DFT results

SiHCl2 on W(110)
functional: rev-vdW-DF2
remark: some starts fell apart, so it may be short-lived
shortest adsorbate-to-substrate Si–W bond distance: 2.46 Å
shortest adsorbate-to-substrate H–W bond distance: 1.85 Å
shortest adsorbate-to-substrate Cl–W bond distance: 2.57 Å
maximum Cl–Si bond distance in the adsorbate: 2.25 Å
d_Si–H of the adsorbed species: 1.69 Å